Computed values

Calculations on Mg incorporated on the In sublattice (MgIn) (site 6 of 7) in In7P4As2Sb in Imm2 (1/14 substitution) with GGA-PBEsol yield a substitution energy of -0.06 eV.

With r²SCAN, we obtain for Pd incorporated on the Pt sublattice (PdPt) (site 2 of 4) in intermetallic Hf2Pt9Zn in P4/mmm (1/18 substitution) a density of states within about 0.4 eV of the Fermi level of 0.501 states/eV per atom.